crystal	symmetry	case	theory	remark	result	observed
ordered Si₀.₈₇₅Ge₀.₁₂₅	P4̄3m	-	Tersoff (force field)	-	bulk elastic modulus 95 GPa	-
PtCoO₂(112̄0) surface	R3̄m	8.4-Å-thick slab	r2SCAN	-	specific surface energy 1.74 J/m^2	-
Ga₂Al₂Se₃S	P3m1	Cl-on-S substitution (site 1 of 2), 12.5% Cl-doped	PBE+D3(BJ)	doubtful: the moment doesn't fit the electron count, so bands are partly filled on this k-mesh	theoretical E_LUMO − E_HOMO 0.000 eV	-
FeAsS	P21/c	(010) surface, 5.6 Å film	r²SCAN+rVV10	doubtful	theoretical electronic band gap 0.42 eV	bulk FeAsS (P21/c): band gap 0.78 eV
Ga₄PN₃	P4̄3m	-	PET-MAD-S 1.6 (machine-learned potential)	-	mean atomic volume 13.4 Å3/atom	-
HfZr3C2N2	Cm	-	PBEsol	-	average DOS within approximately ±0.4 eV of the Fermi level 0.251 states/eV per atom	-
bismuth oxyselenide	I4/mmm	Ge-on-Bi substitution, substitution level 1/10	PBE	-	cell parameter a 3.899 Å; lattice constant c 12.39 Å; average of the 4 shortest interatomic distances from the doping site 2.014 Å; relative change in volume per atom -1.575 %	-
LuTlAsCl	R3m	isolated sheet, 2L	LDA	-	theoretical electronic band gap 1.03 eV	-